First-principles data

Calculations on monoclinic (P21/c) HfO2 (clamped to the polar phase's (001) plane at -2% biaxial strain, in its own lowest orientation) with r2SCAN+rVV10 (remark: not checked against measurements) yield a shortest axis of the pseudocubic unit cell of 4.918 Å, a second-longest pseudocubic lattice parameter of 5.126 Å and a largest pseudocubic lattice parameter of 5.330 Å.
Calculations on a W atom (in F5W; bonded to 5 F, and to N of the surface) of the adsorbed product of the step N-H* + WF6 → N-WF5* + HF on β-Si3N4(0001) with 6.0 NH2 and 6.0 NH per nm² (coverage 0.67 per nm²) with r2SCAN+rVV10 (remark: the product may have lower forms) yield a shortest W–F bond length of 1.88 Å, a length of the longest tungsten–fluorine bond of 1.92 Å, an adsorbate–surface W–N bond length of 1.79 Å and a height relative to the topmost heavy atom of the surface before adsorption of 1.7 Å.
With r2SCAN + Boltzmann transport with a constant mean free path, we obtain for MoTe₂ (molybdenum ditelluride) (P2₁/m, monoclinic) (relaxed using the r2SCAN functional, b the shortest axis and c the longest) (remark: this method missed its lab check; without dispersion, so weakly bound layers or chains may lie too far apart; so anisotropic that a polycrystal's value can lie far from the mean) a Hall carrier concentration n_H at 295 K (from the magnitude of the mean R_H) of 0.112 ×10²² cm⁻³ and a μ_H/λ at 295 K (mean free path λ in nm) of 3.91 cm²/(V s).
Calculations on a vacancy of Ge next to interstitial F in diamond-cubic Ge (Fd-3m) (at the measured lattice, charge -2, spin 1/2, about C1 symmetry, nucleus: Ge with 3 Ge at 2.46 to 2.52 Å and 1 F at 2.60 Å, with the most spin) with HSE06 (remark: probably depends on the cell's size; sensitive to the k-mesh) yield a N↑ − N↓ in the atom's Voronoi cell of 0.224 electrons, a s contribution to the site's PAW-sphere spin magnetisation of 0.063 electrons and an integrated p spin density inside the atomic PAW sphere of 0.091 electrons.
Calculations on Cu3Au-type NaPb₃ with PBEsol + Boltzmann transport with electron-phonon scattering (remark: the same calculation in r2SCAN missed its lab check on Hall coefficients for a constant mean free path) yield an initial slope dρ_H/dB of the ordinary Hall resistivity at 295 K (negative if electron-like) of -0.594 ×10⁻¹⁰ m³/C and a phonon-limited Hall mobility μ_H at 295 K of 2.6 cm²/(V s).
Calculations on [MoO₃(H₂SiO₄)]2- (solvent: water) (tetrahedral, singlet, ligand bound by 1 O, protonated at O ×2; ligand, in any protonation state: silicate) with B3LYP-D4/C-PCM with no outer waters yield an O–H bond length for the most positively charged H of 0.968 Å, a ZPVE of 115.5 kJ/mol and a number of atoms coordinated to Mo of 4.
Calculations on the reaction RuCp2 → C10H9Ru* + H* (by C-H scission, on the surface's metal atoms; RuCp2 = bis(cyclopentadienyl)ruthenium) at a full inhibitor layer of trimethoxy(propyl)silane (bound by Si(nPr)(OMe)3 → SiC5H13O2* + CH3O*; 1.7 per nm²), less one molecule per cell, on pristine (100) surface of TiN (1.78 nm² supercell, gas pressure 10 Pa) with transition-state theory on r2SCAN+rVV10 (remark: not checked against measurements; from a constrained structure, not a true saddle; with estimated vibrations) yield an Arrhenius activation energy of the surface reaction starting from the adsorbed state at 250 °C of 0.57 eV, a log10 A (s⁻¹), reaction from the adsorbed state, 250 °C of 12.8, a log10 of the surface reaction rate constant relative to the adsorbed state, k in s⁻¹, T = 250 °C of 7.2 and a log10 of the reaction probability per surface collision at 250 °C of -1.2.
Calculations on an O atom (bonded to 2 In, 1 Ga and 1 Zn; to 1 In, 1 Ga and 1 Zn without the defect; 3.95 Å from the defect) at interstitial H (charge +1; as a hydroxyl; nearest metals Zn at 2.4 Å, Zn at 2.6 Å, In at 2.7 Å, Ga at 3.0 Å and In at 3.0 Å) in a-InGaZnO₄ (cooling rate 270 K/ps) with r²SCAN (remark: such values missed their lab check; a learned potential made the glass; includes a lasting rearrangement of the glass) yield a C_Q (e²qQ/h) of ¹⁷O of 3.75 MHz and a quadrupolar asymmetry of 0.13.
With RPBE at r2SCAN's lattice, we obtain for substitutional platinum paired with fluorine at an interstitial site in silicon-I (charge 0, C1 but nearly Cs symmetry, local vibrational mode: the only one, mainly a stretch of Si-F) a harmonic mode frequency ω (64-site supercell, Brillouin zone sampled at one point) of 554 cm-1.
With B3LYP-D4/C-PCM, we obtain for the second transition state in the aqueous cleavage of the Al-Sb bond of Al(OH)2(H2O)-SbH2 (a cluster model of AlSb) by acid hydrolysis with H3O⁺ (3 further explicit waters, etchant at 1 mol/L, hydrolysis; at this point: H transfer) an Al–Sb(leaving group) distance of 4.478 Å and an imag. freq. (abs. value) of 890 cm-1.
With LDA, we obtain for perovskite-phase SrTiO₃ with Ca occupying 4 of the Sr sites in 8 formula units (one quasi-random cell, (001) film clamped to the lattice of SrRuO3, space group Pm, pseudocubic axes a ≤ b) (remark: not checked against measurements; for one orientation of the dopants) an a of 3.864 Å, a lattice parameter b of 3.864 Å, a lattice parameter c of 3.778 Å and a volume per f.u. of 56.41 Å3.
With rev-vdW-DF2, we obtain for Pt(111) with adsorbed O₃ and no other surface species or termination layer (coverage 0.94 per nm², reacted: split into O2 (on Pt) and O (on Pt), 1 O-O bond opened) (remark: the same calculation in r2SCAN+rVV10 missed its lab check; other products may be lower) a reactive adsorption energy relative to the gas-phase molecule (negative = exothermic) of -3.35 eV.